Computed values

At the r2SCAN level, vanadium digermanide (space group I4/mmm, #139) shows a theoretical density of 7.506 g/cm^3, a mean NN distance of 2.638 Å, a unit-cell parameter a of 3.259 Å, a length of lattice vector c of 8.175 Å and an average nearest-neighbor distance at the 10-coordinate V site of 2.677 Å. According to r2SCAN, SnHf₂SiO₈ (space group Immm, #71) has a theoretical density of 7.850 g/cm^3, a mean NN distance of 1.904 Å, a unit-cell parameter a of 6.158 Å, a b-axis lattice constant of 6.587 Å, a length of lattice vector c of 6.589 Å and an average nearest-neighbor distance at the 6-coordinate Hf site of 2.064 Å. At the PBEsol level, intermetallic Sc₃AlIr₄ (space group Im3̄m, #229) shows a theoretical density of 12.49 g/cm^3, a mean NN distance of 2.718 Å, a unit-cell parameter a of 6.277 Å, a mean separation ⟨d⟩ between scandium and its 8 closest neighbors of 2.718 Å and a mean separation ⟨d⟩ between aluminum and its 8 closest neighbors of 2.718 Å. At the r2SCAN level, intermetallic LiScAuTl (space group F4̄3m, #216) shows a theoretical density of 10.19 g/cm^3, a mean NN distance of 2.884 Å, a unit-cell parameter a of 6.661 Å and an average nearest-neighbor distance at the 8-coordinate Tl site of 2.884 Å. According to r2SCAN, lithium gallium selenide (space group P4̄m2, #115) has a theoretical density of 4.236 g/cm^3, a mean NN distance of 2.447 Å, a unit-cell parameter a of 3.907 Å, a length of lattice vector c of 6.023 Å and an average nearest-neighbor distance at the 4-coordinate Se site of 2.467 Å. Experimentally, LiGaSe2 (Pna21) has a density of 4.24 g/cm³ (single crystal, calculated from X-ray cell). According to HSE06, Y3Sc2InN6 (space group P2/m) has a theoretical density of 5.822 g/cm^3, a mean NN distance of 2.319 Å, a unit-cell parameter a of 5.787 Å, a b-axis lattice constant of 3.348 Å, a length of lattice vector c of 8.177 Å and a conventional-cell β of 90.12 degrees. At the r2SCAN level, In₅As₃SO₂ (space group Pmm2, #25) shows a theoretical density of 4.958 g/cm^3, a mean NN distance of 2.321 Å, a unit-cell parameter a of 3.967 Å, a b-axis lattice constant of 12.54 Å, a length of lattice vector c of 5.810 Å and a mean separation ⟨d⟩ between sulfur and its 2 closest neighbors of 2.394 Å. At the r²SCAN+rVV10 level, SrPbHg₂O₂S₂ (space group P3m1, #156) shows a theoretical density of 7.612 g/cm^3, a mean NN distance of 2.339 Å, a unit-cell parameter a of 4.001 Å, a length of lattice vector c of 12.46 Å and an avg. 1NN shell distance (Hg site) of 2.173 Å. At the r2SCAN level, Ba₂Au₄ZnGaIn₂ (space group C222, #21) shows a theoretical density of 9.577 g/cm^3, a mean NN distance of 2.893 Å, a b-axis lattice constant of 11.78 Å, a mean separation ⟨d⟩ between zinc and its 4 closest neighbors of 2.766 Å and a mean separation ⟨d⟩ between gallium and its 4 closest neighbors of 2.729 Å. According to r2SCAN, the lead silicide PbSi₃ (space group C2/m, #12) has a theoretical density of 4.971 g/cm^3, a mean NN distance of 2.426 Å, a unit-cell parameter a of 13.60 Å, a b-axis lattice constant of 4.093 Å, a length of lattice vector c of 7.091 Å and a conventional-cell β of 99.28 degrees. At the r2SCAN level, In4GaAl3P8 (space group P-4m2) shows a theoretical density of 3.879 g/cm^3, a mean NN distance of 2.426 Å, a unit-cell parameter a of 4.014 Å, a length of lattice vector c of 22.78 Å and an average nearest-neighbor distance at the 4-coordinate P site of 2.463 Å. At the HSE06 level, the gallium scandium aluminum nitride GaSc₃AlN₅ (space group P1, #1) shows a theoretical density of 3.878 g/cm^3, a mean NN distance of 1.978 Å, a unit-cell parameter a of 4.702 Å, a b-axis lattice constant of 5.717 Å, a length of lattice vector c of 5.769 Å and a mean separation ⟨d⟩ between aluminum and its 4 closest neighbors of 1.917 Å. At the HSE06 level, MgHg₂ZnTe₃S (space group Cm, #8) shows a theoretical density of 6.154 g/cm^3, a mean NN distance of 2.560 Å, a unit-cell parameter a of 8.883 Å, a b-axis lattice constant of 8.876 Å, a length of lattice vector c of 7.601 Å and a conventional-cell β of 125.3 degrees. At the PBEsol level, Dy2AsO2 (space group I4/mmm) shows a theoretical density of 8.364 g/cm^3, a mean NN distance of 2.408 Å, a unit-cell parameter a of 3.736 Å, a length of lattice vector c of 12.29 Å and an average nearest-neighbor distance at the 4-coordinate Dy site of 2.193 Å. At the r2SCAN level, intermetallic Ta₄WMoAg₂ (space group Amm2, #38) shows a theoretical density of 14.72 g/cm^3, a mean NN distance of 2.788 Å, a unit-cell parameter a of 3.296 Å, a b-axis lattice constant of 6.489 Å, a length of lattice vector c of 12.86 Å and an average nearest-neighbor distance at the 8-coordinate Ag site of 2.867 Å. According to PBEsol, intermetallic Ni₆Au₃ZnCu₂ (space group C2/m, #12) has a theoretical density of 12.68 g/cm^3, a mean NN distance of 2.585 Å, a unit-cell parameter a of 8.961 Å, a b-axis lattice constant of 5.220 Å, a length of lattice vector c of 6.360 Å and a conventional-cell β of 90.76 degrees.